{"compound": "diamond cubic silicon", "system": "Te_{Si} defect, charge +2", "method": "DFT (PBEsol)", "tellurium–silicon distance for the 4 closest silicon neighbors [Å]": 2.62, "stretching force constant between tellurium and each of its 4 nearest silicon atoms [eV/Å²]": 4.7}
{"compound": "tetragonal strontium titanate", "system": "Al_{Ti} defect, charge -1, atom: Ti with 6 O at 1.90 to 2.05 Å, 3.8 Å from the defect", "method": "r²SCAN ΔSCF", "remark": "such values missed their lab check, which had only other elements", "Ti 2p binding energy shift with respect to the pristine bulk [eV]": -0.06, "Ti 2p initial-state CLS vs. defect-free bulk [eV]": -0.09, "final-state term of the Ti 2p CLS (referenced to the defect-free bulk) [eV]": 0.03}
{"compound": "amorphous InGaZnO4", "system": "Zn atom (bonded to 4 O and 1 H; to 5 O without the defect; 1.75 Å from the defect) at interstitial H (charge -1; as H on metal; nearest metals Zn at 1.6 Å, Zn at 1.8 Å, Ga at 2.6 Å, Zn at 2.7 Å and In at 3.2 Å)", "method": "DFT (r2SCAN)", "remark": "not checked against measurements; a learned potential made the glass; usually not the lowest form at this charge; without the cell's charged background, about 0.2 eV higher per unit of positive charge; with the core hole its sign may differ", "initial-state Zn 1s binding energy relative to the average for zinc in the defect-free film [eV]": 0.04, "Zn 1s BE shift (initial state only, same atom, defective minus pristine) [eV]": -0.05}
{"compound": "SiO2/Si(001) (model 3)", "system": "added O atom (bonded to 1 H at 0.97 Å and 1 Si at 1.64 Å with an angle of 119°; 0.1 Å into the amorphous SiO2 from the interface) at a Si dangling bond (backed by three Si, a centre of the Pb family) with added OH (charge 0; 0.3 Å into the Si from the interface) in a stack", "method": "HSE06 ΔSCF", "remark": "atoms' shifts narrowly missed their lab check; one small model of the interface; includes a wider rearrangement of the stack; atoms move off their sites", "O 1s chemical shift from the average binding energy in the bulk-like region of the amorphous SiO2 in the absence of the defect [eV]": -1.37}
{"compound": "missing O atom near the interface of amorphous HfO2 with amorphous InGaZnO4", "system": "2.0 Å into the amorphous InGaZnO4 from interface 2, at a site bonded to 2 Ga + 1 In + 1 Zn", "method": "HISS", "remark": "one site in one model; shallow levels aren't counted; a nearby site is lower; a lower state of another sort isn't counted; a lower structure may be missing", "stable charge state across the a-InGaZnO4 band gap [e]": 2}
{"compound": "atomic Cl adsorbed on bare C54-TiSi2(001)", "system": "coverage 0.64 per nm²", "method": "rev-vdW-DF2", "remark": "not checked against measurements; the clean slab may have lower forms; the thin slab distorts; the surface is metastable, as it has a lower form; a bond of the surface opens", "Ead (negative values indicate attraction to the surface) [eV]": -4.25, "ΔE_ads relative to ½ Cl2(g) [eV]": -2.84}
{"compound": "GaMe3 adsorbed on amorphous SiO2 with 2.1 OSiMe3 and 2.1 OH per nm²", "system": "coverage 0.69 per nm², intact", "method": "r²SCAN+rVV10", "remark": "distant slab atoms move, so it may depend on the cell's size; one small patch, and a learned potential made the glass; the surface is metastable, as it has a lower form", "net QTAIM charge of the adsorbate [e]": -0.03, "ΔE_vac on adsorption [eV]": 0.24}
{"compound": "zincite (zinc oxide)", "system": "As_{O} defect, charge +1, spin 1, about C1 symmetry", "method": "r²SCAN on HSE06 geometries", "total net spin on arsenic atoms [electrons]": 1.02, "total net spin on oxygen atoms [electrons]": 0.62, "total net spin on zinc atoms [electrons]": 0.36}
{"compound": "pseudomorphic Ti on bare TiN(111), ending in Ti", "system": "3 monolayers", "method": "r²SCAN+rVV10", "remark": "the slab's magnetism may be an artefact", "surface work function [eV]": 4.04, "closest film–substrate contact to Ti, first film layer [Å]": 2.91, "abs(ms) per atom in the topmost layer, Hirshfeld partitioning [μ_B]": 1.36, "d-band center (εd) of the topmost layer relative to EF [eV]": 1.09}
{"compound": "AsH3 adsorbed on Ru(0001), with a quarter layer of O in hcp hollows (2×2)", "system": "coverage 0.99 per nm², intact", "method": "r²SCAN+rVV10", "remark": "at best metastable, as a reacted form is lower in r2SCAN+rVV10", "net QTAIM charge of the adsorbate [e]": 0.23, "adsorption-induced work function change [eV]": -0.64}
{"compound": "H-terminated Si0.5Ge0.5(100)-(2×1) (one H per dimer atom)", "system": "reaction Si-H* + HfCl4 → Si-Cl* + HfHCl3, 1.22 nm² cell", "method": "optB88-vdW//r²SCAN+rVV10", "remark": "not checked against measurements; one random arrangement of the alloy", "energy of the adsorbed products relative to the separated reactants [eV]": 0.42, "overall reaction energy, separated reactants to separated products [eV]": 1.09, "energy of desorption of the volatile product [eV]": 0.67}
{"compound": "the gas-phase ligand exchange CrO2Cl2 + Zn(C2H5)2 → CrO2(C2H5)Cl + Zn(C2H5)Cl", "method": "transition-state theory with Eckart tunneling on r²SCAN-D4//ωB97X-D3(BJ)", "remark": "not checked against measurements", "log10 k_HPL at 100 °C (k in cm³/molecule/s)": -16.5, "log10 k_HPL at 200 °C (k in cm³/molecule/s)": -16.3, "log10 k_HPL at 300 °C (k in cm³/molecule/s)": -16.2, "log10 k_HPL at 400 °C (k in cm³/molecule/s)": -16.1}
{"compound": "monoclinic HfO2", "space_group": "P21/c", "system": "As on O's site, charge +2, spin 1/2, on the O site with 3 Hf at a mean 2.08 Å, about C1 symmetry, nucleus: O with 3 Hf at 2.09 to 2.21 Å and 1 As at 2.25 Å, 2.25 Å from the atom with the most spin", "method": "DD-PBE0 on HSE06 geometries", "remark": "this charge is never the stable one", "Fermi contact hyperfine coupling a_iso of ¹⁷O [MHz]": -20.8, "¹⁷O dipolar hyperfine coupling T (A∥ = a_iso + 2T) [MHz]": -9.19, "¹⁷O quadrupole coupling constant [MHz]": 2.29, "net unpaired spin inside the atomic Voronoi polyhedron [electrons]": 0.058}
{"compound": "H2O2-induced oxidation in water of the Ge–Si linkage in a GeH(GeH3)(SiH3)–SiH3 cluster representing SiGe", "system": "3 further explicit waters, etchant at 1 mol/L, multistep oxidation", "method": "r²SCAN-D4/SMD//B3LYP-D4", "remark": "this method missed its lab check; no saddle was found, so a constrained structure stands in for it", "Gibbs energy of the first transition state relative to the separated reactants (Si-O forms, Ge-Si breaks and 2 H transfers, 25 °C) [kJ/mol]": 106.5}
{"compound": "Ta3Ag surface alloy on Ta(110), confined to the top layer", "method": "RPBE", "remark": "the added element's arrangement is assumed", "work function Φ [eV]": 4.26}
{"compound": "Al(C2H5)Br* → AlBr* + C2H5* on Al/Sc-terminated Al3Sc(111)", "method": "RPBE//rev-vdW-DF2", "energy barrier for the surface reaction from the adsorbed initial state [eV]": 1.26}